Calculated properties

r2SCAN+rVV10 predicts that monoclinic Rb2TlPaBr8 in P2/m has a volume of 41.9 Å³ per atom. r2SCAN+rVV10 gives YCuTe2 in P3m1 a volume of 27.7 Å³ per atom.